DFT results

At the r2SCAN+rVV10 level, an orthorhombic RbO(001)/cubic Lu₂O₃(110) junction shows a work of separation of 0.745 J m-2, a minimum distance across the interface d_min of 2.23 angstrom and a dipole potential step across the interface of -2.82 eV.

According to r2SCAN+rVV10 with HSE06 band edges, Ibam SiSe2(010) on R-3m RbSmO2(10-14), fit 3 (remark: 4f levels left out) has a valence-band offset (film minus the substrate) of -0.983 eV and a conduction-band offset (film minus the substrate) of -3.21 eV.

At the r2SCAN+rVV10 level, Fm-3m Pt(110) on Pm-3m RbHgF3(110), fit 2 shows a minimum distance across the interface d_min of 2.02 angstrom and a dipole potential step across the interface of -0.390 eV.

According to r2SCAN+rVV10 with HSE06 band edges, the cubic Li₂AgSb(110)/cubic Si(100) interface, lattice match 2 has a valence-band offset (film minus the substrate) of 0.980 eV and a conduction-band offset (film minus the substrate) of 0.530 eV.

According to r2SCAN with HSE06 band edges, the ErSi/Ge(110) metal-semiconductor junction (remark: 4f levels left out) has a Schottky barrier Φn of 0.435 eV and a Schottky barrier Φp of 0.218 eV.

According to dielectric-dependent PBE0, a-Sc₀.₆Al₀.₄O₁.₅ on a 4H-SiC substrate (remark: a learned potential made the glass) has a calculated electronic band gap of the insulating layer of 6.45 eV.

At the r2SCAN+rVV10 with HSE06 band edges level, the orthorhombic Sc₂Se₃(001)/tetragonal CuGaSe₂(110) interface shows a valence-band offset (film minus the substrate) of -0.263 eV and a conduction-band offset (film minus the substrate) of -0.378 eV.

At the r2SCAN+rVV10 level, an α-AlAsO₄(101̄2)/rhombohedral Al₂O₃(011̄2) junction, lattice match 3 shows a minimum distance across the interface d_min of 1.75 angstrom.